Compound; System; Method; Remark; log10 of the uptake rate on TiN(100) over that on Al2O3 at 150 °C
bare TiN(100) against amorphous Al2O3 terminated by 7.2 OH per nm²; "initial uptake of bis(tert-butylimido)bis(dimethylamido)molybdenum after the inhibitor aniline (100 Pa; a full layer wherever it stays), at 10 Pa precursor"; transition-state theory on rev-vdW-DF2//r²SCAN+rVV10 (no better than guessing on published processes); "this method missed its lab check on sticking probabilities; first steps on ideal surfaces, not a film's selectivity; one patch of a glass that a learned potential made; the slab has a lower form; this approach missed its lab check on selectivity; uptake on TiN(100) may be too low"; -72.9